Task: estimate the ωB97X-D3(BJ) result for gaseous MoOCl(OEt)⁻ (doublet, anion of: chloro(ethoxo)oxomolybdenum).
Answer: Hirshfeld spin on Cl 0.06 and integrated Hirshfeld spin density on the ethoxo ligand 0.05

Task: estimate the ωB97X-D3(BJ) result for gaseous MoOClBr⁻ (doublet, anion of: bromochlorooxomolybdenum).
Answer: Hirshfeld spin on Cl 0.05 and Hirshfeld spin on Br 0.06

Q: What does ωB97X-D3(BJ) give for gaseous CFClI2⁺ (doublet, rearranged, cation of: chlorofluorodiiodomethane)?
A: The Hirshfeld spin on Cl is 0.00 and the Hirshfeld spin population per I atom is 0.49.

Q: What does ωB97X-D3(BJ) give for gaseous RuCpCl(CO)⁻ (doublet, anion of: carbonylchloro(cyclopentadienyl)ruthenium)?
A: The Hirshfeld spin on Cl is 0.07 and the Hirshfeld spin density on the CO ligand is 0.04.

Q: What does ωB97X-D3(BJ) give for gaseous MoOCl(OiPr)⁻ (doublet, anion of: chloro(isopropoxo)oxomolybdenum)?
A: The Hirshfeld spin on Cl is 0.06 and the Hirshfeld spin population (N_α − N_β) of the iPrO moiety is 0.05.

Task: estimate the ωB97X-D3(BJ) result for gaseous MoOCl(NH2)⁻ (doublet, anion of: amidochlorooxomolybdenum).
Answer: Hirshfeld spin on Cl 0.05 and amido ligand spin population (Hirshfeld) 0.04

Task: estimate the ωB97X-D3(BJ) result for gaseous MoCpCl(CO)⁺ (doublet, cation of: carbonylchloro(cyclopentadienyl)molybdenum) (remark: a ground state's spin is unsure).
Answer: Hirshfeld spin on Cl 0.02 and Hirshfeld spin density on the CO ligand 0.00

Task: estimate the ωB97X-D3(BJ) result for gaseous RuCpCl(CO)2⁻ (doublet, anion of: dicarbonylchloro(cyclopentadienyl)ruthenium).
Answer: Hirshfeld spin on Cl 0.16 and ρ_spin per CO ligand (Hirshfeld) 0.01

Q: What does ωB97X-D3(BJ) give for gaseous MoOCl(OiPr)⁺ (doublet, cation of: chloro(isopropoxo)oxomolybdenum)?
A: The Hirshfeld spin on Cl is 0.03 and the Hirshfeld spin population (N_α − N_β) of the iPrO moiety is 0.04.